Task: estimate the RPBE//rev-vdW-DF2 result for the reaction CH3C(C)CHC(C)CH3* → CH3C(C)CH* + CH3CC* on Ru(0001).
Answer: energy barrier for the surface reaction from the adsorbed initial state 1.47 eV

Q: What does RPBE//rev-vdW-DF2 give for CH₂C(O)CHC(CH₂)O* dissociation to CH₂C(O)CHC(CH)O* + H* at the (321) surface of molybdenum?
A: The energy barrier for the surface reaction from the adsorbed initial state is 0.72 eV.